First-principles data

HSE12s predicts that an isolated sheet of zinc tin trioxide (remark: doubtful) has a VBM depth below vacuum of 6.45 eV. PBEsol predicts that Hf2Rh3 (space group I4/mmm) has a DOS within ~0.4 eV of E<sub>F</sub> of 0.619 states/eV per atom. PBEsol gives tetragonal Rh<sub>2</sub>LaSi<sub>2</sub>N (space group I4/mmm) a ΔH<sub>f</sub> of -1.22 eV/atom. LDA gives trigonal Ta<sub>2</sub>LuYN<sub>4</sub> (space group P-3m1) (1/1 superlattice) (remark: doubtful: it includes the strain energy of another functional's geometry) a ΔH<sub>f</sub> of -1.88 eV/atom. r2SCAN predicts that monoclinic GaZnLiRh (space group Pm) (1/1 superlattice) has a ΔH<sub>f</sub> of -0.48 eV/atom. HSE06+D3 predicts that an isolated sheet of boron monoselenide (two monolayers stacked with a 180° twist, selenium over hollow sites) has a VBM depth below vacuum of 6.03 eV. optB86b-vdW predicts that orthorhombic PbSnPt<sub>10</sub> (space group Pmmm) (1/1 superlattice) has a DOS within ~0.4 eV of E<sub>F</sub> of 0.848 states/eV per atom. PBEsol predicts that orthorhombic Pd<sub>3</sub>S (space group Cmcm) has a DOS within ~0.4 eV of E<sub>F</sub> of 0.544 states/eV per atom. SOGGA gives L12 Co<sub>3</sub>Ti a net magnetization of 0.61 μ_B/atom. LDA gives MnCo3 (space group P4/mmm) a calculated electronic band gap of 0.00 eV. r2SCAN predicts that SrCaPd4Al2 (space group Pmm2) (1 + 1 superlattice) has a ΔH<sub>f</sub> of -0.79 eV/atom. r2SCAN predicts that tetragonal ordered CuAl<sub>0.5</sub>Ga<sub>0.5</sub>S<sub>2</sub> (space group I-4) (1/1 superlattice) has a median energy of optical transitions of 6.209 eV.